Calculated properties

Within RPBE ΔSCF on r2SCAN+rVV10 geometries, a surface Ru atom (bonded to 9 Ru, and to Pt of the adsorbate; level with the adsorbate-free surface's top heavy atom; one of 3 alike) beside reacted Pt(MeCp)Me3 (split into C2H6Pt (on Ru), C6H7 (on Ru) and CH3 (on Ru)) on bare Ru(0001) (coverage 0.99 per nm²) (remark: its lab check passed, but had no case like this; other products may be lower) is found to have a BE(Ru 3d5/2) relative to the Fermi edge with single-line experimental calibration of 279.81 eV and a ruthenium 3d5/2 core-electron binding energy shift (ΔCEBE) from the same level in the substrate of -0.19 eV. Within PBEsol ΔSCF on r2SCAN+rVV10 geometries, a surface Ru atom (bonded to 6 Al and 4 Ru, and to W of the adsorbate; 0.4 Å below the adsorbate-free surface's top heavy atom) beside intact adsorbed WF6 on clean (110)-oriented RuAl surface (surface coverage 1.00 nm⁻²) (remark: its lab check passed, but had no case like this; partly dissociated, with a bond stretched by over 18%; its calibration, in a metal, may not carry over; at best metastable, as a reacted form is lower) is found to have a BE(Ru 3d5/2) relative to the Fermi edge with single-line experimental calibration of 279.13 eV.